First-principles data

| Formula | Symmetry | Method | Remark | Result |
|---|---|---|---|---|
| TaAs<sub>2</sub> | C2/m | PET-OMAD-S (machine-learned potential) | - | volume 17.7 Å³/atom |
| Y4MgZnS8 | F-43m | r²SCAN | - | lattice constant a 11.05 Å; density 3.454 g/cm³; mean distance to the nearest neighbour 2.523 Å; shortest distance from Mg to its first shell of neighbours 2.474 Å; longest distance from Mg to its first shell of neighbours 2.474 Å |
| Sb2Se2Te | R3m | LDA | without LO-TO splitting | top optical phonon 194 cm-1 |
| Cd<sub>4</sub>CCl<sub>4</sub> | I4/mmm | PET-OMAD-S (machine-learned potential) | - | bulk modulus 71 GPa |